{"formula": "monoclinic Pt8Cr2Mo", "sg": "C2/m", "xc": "r2SCAN meta-GGA", "mean Bader charge on molybdenum atoms [e]": 1.30, "mean Bader charge on chromium atoms [e]": 1.10, "mean Bader charge on platinum atoms [e]": -0.44}
{"formula": "monoclinic Y6As3TeSe2", "sg": "C2/m", "xc": "r2SCAN+rVV10", "mean Bader charge on yttrium atoms [e]": 1.75, "mean Bader charge on arsenic atoms [e]": -1.99, "mean Bader charge on tellurium atoms [e]": -1.45, "mean Bader charge on selenium atoms [e]": -1.54}